Simulation summary

| Crystal | Space group | Case | Functional | Remark | Result |
|---|---|---|---|---|---|
| zinc-blende InP | F-43m | vacancy of In next to a vacancy of P, charge -1, spin 1/2, about C3v symmetry | DFT-HSE06 | this charge is never the stable one | total indium spin population 0.70 electrons; total phosphorus spin population 0.30 electrons |
| bixbyite In$_{2}$O$_{3}$ | #206 | Mn$_{In}$ defect, net charge +1, electron spin 3/2, host In site with 6 bonds to O averaging 2.18 Å, symmetry close to S$_{6}$ | r²SCAN on HSE06 geometries | - | total indium spin population 0.05 electrons; total manganese spin population 2.98 electrons; total oxygen spin population -0.03 electrons |
| Si-I | - | nearest-neighbor O$_{i}$–In$_{Si}$ pair, q = 0, S = 1/2, approximate Cs symmetry | r²SCAN on HSE06 geometries | - | total indium spin population 0.13 electrons; total oxygen spin population 0.05 electrons; total silicon spin population 0.82 electrons |
| wurtzite ZnO | - | nearest-neighbor V$_{Zn}$–In$_{Zn}$ pair, q = +1, S = 1, approx. Cs point group | DD-PBE0 on HSE06 geometries | - | total indium spin population 0.00 electrons; total oxygen spin population 1.96 electrons; total zinc spin population 0.04 electrons |